First-principles data

| Crystal | Symmetry | System | Method | Remark | Result |
|---|---|---|---|---|---|
| MgB2SeS3 | Cm | +0.75% biaxial strain in the (100) plane | HSE06 hybrid DFT | - | longest Mg–neighbour distance in the first coordination sphere 2.680 Å; out-of-plane strain ε_⊥ for the (100) orientation -0.291 % |
| CsRb2MnO4 | I-4 | - | DFT (PBEsol) | without LO-TO splitting | top zone-centre optical mode 783 cm^-1 |
| CaIn4Sb2 | R-3m, #166 | - | rSCAN | - | mean density of states in a window of roughly ±0.2 eV centred on E_F 0.550 states/eV per atom |
| Ag2CdGeS4 | I-42m, #121 | -1% uniaxial strain along [100] | PET-OMat-S (machine-learned potential) | - | cell volume per atom 23.6 Å3/atom |